[RPBE on r2SCAN+rVV10 geometries] tetragonal P4mm KNbO3(001) ferroelectric capacitor with Ir(001) electrodes under short-circuit boundary conditions, 17 cation planes thick, ending in KO, fcc Ir strained to fit the film, abrupt single-domain model (remark: the same calculation in HSE06 missed its lab check; carriers spilled into the film in r2SCAN+rVV10, so barriers and fields reflect a pinned band edge, not the interface): Φn (P pointing away from the interface) = 0.38 eV, electron SBH at the interface on the head side of the polarization vector = -0.10 eV, Φp (P pointing away from the interface) = 1.26 eV, hole injection barrier at the electrode to which the polarization points = 1.74 eV
[LDA on r2SCAN+rVV10 geometries] shorted capacitor of polar (Pca21) Hf0.5Zr0.5O2 (001) on W(110) and under Mo(110), 8 cation planes thick, ordered alloy, bcc W and bcc Mo strained to fit the film, abrupt single-domain model, polarization counted from cubic fluorite, polarized toward the top interface (remark: the same calculation in HSE06 missed its lab check): Φn (P pointing away from the interface) = 1.26 eV, electron SBH at the interface on the head side of the polarization vector = 1.14 eV, Φp (P pointing away from the interface) = 2.74 eV, hole injection barrier at the electrode to which the polarization points = 2.85 eV